crystal, space group, system, theory, remark, energy of substitution [eV]
In2GaAl3As6, "P1, triclinic", "zinc replacing aluminum (ZnAl) (site 2 of 3), site fraction 1/12", hybrid DFT (HSE06), doubtful: it includes the strain energy of another functional's geometry, 1.47